Calculated properties

- gas-phase protolysis Ni(acac)2 + CH3CH(CH3)OH → Ni(CH3CH(CH3)O)(acac) + Hacac, Hacac: acetylacetone (enol), acac: acetylacetonate: collision-limit rate theory on ωB97M-V//ωB97X-D3(BJ) (remark: this method missed its lab check on rates; no saddle was found, and the real rate may be far lower; a ground state's spin is unsure) log10 of an upper bound on the reaction probability per collision (100 °C, high-pressure limit) -14.0, log10 of an upper bound on the reaction probability per collision (200 °C, high-pressure limit) -11.0, log10 of an upper bound on the reaction probability per collision (300 °C, high-pressure limit) -9.0, log10 of an upper bound on the reaction probability per collision (400 °C, high-pressure limit) -7.6